First-principles data

a (011)-oriented orthorhombic CaCd$_2$ surface [#74] was studied in r2SCAN meta-GGA, where its work function equals 3.15 eV.
a (103)-oriented tetragonal GdCuAs$_2$ surface [#129] was studied in r2SCAN meta-GGA, where its work function equals 4.04 eV.
Within r2SCAN meta-GGA, a (221)-oriented tetragonal Ca$_3$Hg$_2$ surface [#127] is found to have a work function of 2.95 eV.
Within r2SCAN meta-GGA, a (0001)-oriented hexagonal MnNi$_3$Ge$_2$ surface [#194] is found to have a work function of 4.69 eV.
a (11$\bar{2}$2)-oriented hexagonal Laves phase VBe$_2$ surface was studied in r2SCAN meta-GGA, where its work function equals 4.37 eV.
a (102)-oriented tetragonal Pr$_2$InH$_2$ surface [#139] was studied in r2SCAN meta-GGA, where its work function equals 3.23 eV.
a (10$\bar{1}$0)-oriented hexagonal Nb$_2$CP surface [#194] was studied in r2SCAN meta-GGA, where its work function equals 4.34 eV.
Within r2SCAN meta-GGA, a (111)-oriented orthorhombic CaCuGe$_2$ surface [#63] is found to have a work function of 3.69 eV.
Within r2SCAN meta-GGA, a (114)-oriented tetragonal SrAu$_2$Al$_2$ surface [#139] is found to have a work function of 3.45 eV.
Within r2SCAN meta-GGA, a (110)-oriented monoclinic Y$_2$Mo$_3$Si$_4$ surface [#14] is found to have a work function of 2.81 eV.
a (100)-oriented orthorhombic TiIrGe surface [#62] was studied in r2SCAN meta-GGA, where its work function equals 3.56 eV.
a (113)-oriented tetragonal HfCuSiAs surface [#129] was studied in r2SCAN meta-GGA, where its work function equals 4.49 eV.
Within r2SCAN meta-GGA, a (100)-oriented tetragonal Er$_2$MgSi$_2$ surface [#127] is found to have a work function of 3.94 eV.
a (100)-oriented orthorhombic Mn$_5$Co$_6$Ga surface [#65] was studied in r2SCAN meta-GGA, where its work function equals 4.46 eV.
a (211)-oriented L12 yttrium trialuminide surface [#221] was studied in r2SCAN meta-GGA, where its work function equals 3.79 eV.
The (11-22) surface of Lu5Ga3 [P63/mcm] was studied in r2SCAN meta-GGA, where its work function equals 3.31 eV.
a (10$\bar{1}$4)-oriented rhombohedral TiCrC$_2$ surface [#166] was studied in r2SCAN meta-GGA, where its work function equals 4.28 eV.
The (105) surface of tetragonal Pd$_2$PrAs$_2$ [I4/mmm] was studied in DFT (PBEsol), where its work function equals 3.58 eV.
The (001) surface of EuOsSi2 [P21/m] was studied in r2SCAN meta-GGA, where its work function equals 4.19 eV.